## Cd2Cs2OSe2(010) surface [C2/m], 8.7 Å film
HISS+SOC results
calculated smallest direct gap: 2.818 eV

## ordered Ba1.5Sr1.5LaIn4 [I4/mmm]
HSE results
calculated band gap: 0.00 eV